At the r2SCAN level, monoclinic chromium molybdenum oxide (CrMoO6) (P21/c) shows a low-frequency dielectric constant of 11.4.
At the r2SCAN+rVV10 level, cubic rubidium monogermanide (P-43n) shows a modulus of rigidity (G) of 8 GPa and a Young's modulus of 21 GPa.
At the ensemble Monte Carlo (on r2SCAN's valleys corrected by HSE06) level, rhombohedral AsCd2InMg2Se4 (R3m) (bands: hse06, direction: fastest, kelvin: 300, field: 100, length: 50) shows a peak drift velocity vp of electrons of 2.07 10⁷ cm/s, a field strength at which the electron drift velocity rises to 90% of its maximum of 19 kV/cm, an electric field at peak electron drift velocity of 27 kV/cm, an electron velocity roll-off from the peak field Ep to 2E_p of 27 %, a drift velocity of electrons in an electric field of 100 kV/cm of 0.98 10⁷ cm/s and an average energy per electron in an electric field of 100 kV/cm of 1.052 eV.
At the r2SCAN level, the (100) surface of RbNb3O8 (P21/m) shows a VBM depth below vacuum of 6.97 eV.
At the AMSET without the carriers' screening of phonons (r2SCAN's bands fitted to HSE06's, with spin-orbit coupling) level, cubic trithorium tetraphosphide (I-43d) (temperature: 600, bands: hse06, carriers: electrons, doping: 19) shows a μe (AMSET, 600 K) of 94 cm²/Vs, an AMSET-calculated n-type mobility at 600 K along the axis with the second-highest mobility of 94 cm²/Vs, a POP share of the total electron scattering rate at 600 K (pure crystal) of 97 %, an electron POP scattering rate at 600 K (undoped crystal) of 53.5 per ps, a μn from AMSET at 600 K and 10¹⁹ electrons/cm³ of 83 cm²/Vs and an n-type electrical conductivity from AMSET at a carrier density of 10¹⁹ cm⁻³ and T = 600 K of 134 S/cm.
At the Boltzmann equation in r2SCAN+rVV10, with Li's mass set to 24.3 level, tetragonal lithium aluminum diselenide (P-4m2) (temperature: 300, mass of: Li, mass: 24.3) shows a κl,avg (300 K, BTE, r2SCAN, mass of one element modified) of 15.32 W/(m K), a lattice thermal conductivity along the most conductive direction at 300 K (BTE, r2SCAN, atomic mass of one element changed) of 18.91 W/(m K), a κ_lat along the lowest-conductivity axis (T = 300 K, BTE, r²SCAN, mass of one atomic species changed) of 8.13 W/(m K), a r2SCAN-BTE phonon thermal conductivity anisotropy factor (highest/lowest direction) at 300 K after changing the atomic mass of one element of 2.33, a mean phonon thermal conductivity of the isotopically pure crystal at 300 K from the Boltzmann transport equation in r2SCAN, with the mass of one element altered of 16.22 W/(m K) and an average frequency-normalised phonon broadening at 300 K from Boltzmann transport in r2SCAN with a modified mass for one element of 0.80 %.
At the Boltzmann equation in r2SCAN+rVV10 level, triclinic B2ReS4 (P-1) (temperature: 300) shows an average κL at 300 K (BTE, r2SCAN) of 58.31 W/(m K), a r2SCAN+vdW average phonon linewidth-to-frequency ratio at 300 K of 0.3 % and a relative coherence contribution to the lattice thermal conductivity at 300 K (BTE, r2SCAN) of 1.00 %.
According to r2SCAN+U, tetragonal copper titanium oxide (Cu2TiO4) (I41/a) has a density of 6.04 g/cm³ and a decomposition energy (negative if stable) of 145 meV atom⁻¹.
At the Meep, on r2SCAN level, tetragonal ruthenium zirconium antimonide (Ru2ZrSb) (I4/mmm) shows an extinction ratio of the wire grid at 365 nm of 44.2 dB and a WGP transmittance at 365 nm of 62 %.
According to r2SCAN+rVV10, trigonal radium barium palladium telluride (Ra7BaPd2Te2) (P3m1) has a density of 5.78 g/cm³, a decomposition energy (negative if stable) of 58 meV atom⁻¹, an atomization energy per atom of 3.13 eV/atom and an electronic DOS g(EF) of 0.46 per eV per atom.
At the r2SCAN level, the (100) face of cubic scandium indium oxide (Sc6In2O) (Fm-3m) shows a specific surface energy of 1.26 J m-2.
At the r2SCAN level, the (11-23) face of rhombohedral titanium nitride (Ti3N) (R-3c) shows a specific surface energy of 2.23 J m-2.